DFT results

Compound & Functional & Energy difference ΔE with respect to the starting configuration [eV] \\
\hline
SiC: 4H-SiC with 2 N added and 3 C removed, in charge state +2, structure ab137f & PBEsol & -0.21 \\
Si: the Si(001) surface with 1 Cl and 2 F added, and 1 Si removed, structure a0042f & PBEsol & 0.01 \\
HfO2: monoclinic HfO2 with 1 Al added, and 1 Hf and 2 O removed, in charge state +1, structure abcc74 & r²SCAN & -0.20 \\
Al2O3: α-Al2O3 with 1 C, 1 N and 1 O added, and 2 Al removed, in charge state −1, structure 6a9777 & r²SCAN & -0.26 \\
GaN: GaN with 1 C and 3 F added, in charge state −1, structure 139cd3 & PBEsol & -2.59 \\
Cu: the Cu(100) surface with 1 Cu and 2 Si added, structure 558017 & PBEsol & -0.01 \\
SiO2: α-quartz with 1 B and 2 N added, and 1 O and 1 Si removed, structure 47a353 & PBEsol & -1.74 \\
TiN: the TiN(001) surface with 1 Al and 2 H added, structure 08f86a & r²SCAN & -7.92 \\
MoSe2: monolayer MoSe2 with 1 C, 1 O and 1 H added, and 1 Se removed, structure 3e0b6e & r²SCAN & 0.71 \\
MoS2: monolayer MoS2 with 2 Mo and 1 Pd added, structure 46e734 & PBEsol & 1.24 \\
WSe2: monolayer WSe2 with 3 Si added and 2 Se removed, structure d34c9e & PBEsol & 1.36 \\
GaAs: the GaAs(110) surface with 1 O, 1 S and 2 H added, structure 5e930b & PBEsol & -0.08 \\